Calculated properties

the reaction cyclo[CH(SiCl3)CHCHCHCH]* → (Cp)* + SiCl3* on Si-terminated NbSi2(10-12) by RPBE//rev-vdW-DF2 => activation barrier from the adsorbed reactant 1.84 eV, energy of the transition state relative to the gas-phase reactant 1.81 eV
CH3NH(ads) → CH3(ads) + NH(ads) on mixed-terminated (Al/Co) CoAl(110) by r2SCAN+rVV10//rev-vdW-DF2 (remark: the same calculation in rev-vdW-DF2 missed its lab check; the slab's lower magnetic state isn't used) => activation barrier from the adsorbed reactant 1.34 eV
the reaction SiCl* → Cl* + Si* on Si-terminated IrSi(011) (axes b < a < c) by RPBE//rev-vdW-DF2 (remark: the saddle is mainly another motion than the bond's breaking) => activation barrier from the adsorbed reactant 0.58 eV
HCOO(ads) → HCO(ads) + O(ads) on the Ir(211) surface by RPBE//rev-vdW-DF2 => activation barrier from the adsorbed reactant 1.56 eV
Mo(NH2)Br* rearrangement to Mo(HBr)(NH)* over Mo/N-terminated β-Mo2N(001) by optB88-vdW//rev-vdW-DF2 (remark: the same calculation in rev-vdW-DF2 missed its lab check; the program warned about an electronic state; only an estimate, as no saddle converged) => activation barrier from the adsorbed reactant 2.82 eV
reaction Ru(hfac)* → Ru* + hfac* on Ru(0001), hfac: hexafluoroacetylacetonate by rev-vdW-DF2 (remark: this method missed its lab check; an earlier saddle may be higher) => activation barrier from the adsorbed reactant 0.21 eV
dissociation of adsorbed CH3CO into adsorbed CH3C and O on the Co/Si-terminated CoSi2(110) surface by RPBE//rev-vdW-DF2 => activation barrier from the adsorbed reactant 0.69 eV
dissociation of adsorbed MoCl5 into adsorbed MoCl4 and Cl on CH3-precovered Mo(110) (3.6 CH3 per nm²), 1.12 nm² of surface per periodic cell by r2SCAN+rVV10//rev-vdW-DF2 (remark: the same calculation in rev-vdW-DF2 missed its lab check on clean surfaces' barriers; a bond is so stretched that an adsorbate may be little more than its pieces; an adsorbed state may be short-lived; it may split as it lands; the saddle has no imaginary mode on a rigid slab; the layer rearranges into a higher form than its reference, and a lower one may exist) => activation barrier from the adsorbed reactant 0.18 eV
dissociation of adsorbed CH3NC(CH3)NC into adsorbed CH2NC(CH3)NC and H on the Co/Si-terminated CoSi(100) surface by r2SCAN+rVV10//rev-vdW-DF2 (remark: the same calculation in rev-vdW-DF2 missed its lab check; the slab's lower magnetic state isn't used) => activation barrier from the adsorbed reactant 0.62 eV
the reaction Al(CH3)F* → Al(CH3)* + F* on Al/Rh-terminated RhAl(110) by RPBE//rev-vdW-DF2 => activation barrier from the adsorbed reactant 0.70 eV
dissociation of adsorbed CH3NCH2CHN(CH3)CH3 into adsorbed CH3NCH2CHN(CH2)CH3 and H on the Ni/Si-terminated NiSi(111) surface by RPBE//rev-vdW-DF2 => activation barrier from the adsorbed reactant 0.98 eV
the reaction AlFI* → AlI* + F* on Al-terminated Al3Ti(110) by rev-vdW-DF2 (remark: this method missed its lab check) => activation barrier from the adsorbed reactant 0.57 eV
the reaction CH2N(CH)CHC* → CH2N(C)CHC* + H* on Ni-terminated δ-Ni2Si(100) (axes b < a < c) by r2SCAN+rVV10//rev-vdW-DF2 (remark: the same calculation in rev-vdW-DF2 missed its lab check) => activation barrier from the adsorbed reactant 0.63 eV
reaction AlCpI2* → AlCpI* + I* on Al-terminated γ-TiAl(110) by r2SCAN+rVV10//rev-vdW-DF2 (remark: the same calculation in rev-vdW-DF2 missed its lab check; the barrier may be too low, as DFT didn't follow the whole path; the slab's lower magnetic state isn't used) => activation barrier from the adsorbed reactant 0.86 eV, energy of the transition state relative to the gas-phase reactant -1.02 eV
reaction Ti(N(CH3)2)3(Cp)* → Ti(N(CH3)2)2(Cp)* + N(CH3)2* on Si-terminated C49-TiSi2(021) (axes a < c < b) by rev-vdW-DF2 (remark: this method missed its lab check) => activation barrier from the adsorbed reactant 0.61 eV, energy of the transition state relative to the gas-phase reactant -0.62 eV
H loss from Ta(NH)F* to give TaNF* and H* on the N-terminated (10-11) facet of epsilon-TaN by rev-vdW-DF2 (remark: this method missed its lab check) => activation barrier from the adsorbed reactant 0.70 eV